Computed values

Calculations on VTi3C2N2 (R-3m, No. 166) with SCAN (remark: doubtful: it includes the strain energy of another functional's geometry) yield a formation energy of -1.3 eV/atom.